{"compound": "MgBe3O4", "space_group": "No. 33", "method": "HSE", "net magnetization [μ_B/atom]": 0.00}
{"compound": "SrIr2O5", "space_group": "P4bm", "method": "r²SCAN", "mean atomic volume [Å³/atom]": 12.4}